DFT results

[DFT-PBEsol] TiCl3, 2D form: electronic density of states near the Fermi level (within about 0.2 eV) = 0.641 states/eV per atom, spin polarisation near the Fermi level = 99.81 %, maximum spin magnetic moment on a single atom = 0.724 μB